{"compound": "Ni₄Fe₅Mn", "space_group": "P4mm", "method": "MEAM (force field)", "incompressibility [GPa]": 173}
{"compound": "AlZn₂Cu₅", "space_group": "I4/mmm", "method": "PET-MAD-S 1.6 (machine-learned potential)", "incompressibility [GPa]": 121}
{"compound": "Cu₂RhFe", "space_group": "I4̄m2", "method": "DFT (PBEsol)", "incompressibility [GPa]": 196}
{"compound": "ScKTe₄", "space_group": "P4/nbm", "method": "r2SCAN meta-GGA", "incompressibility [GPa]": 31}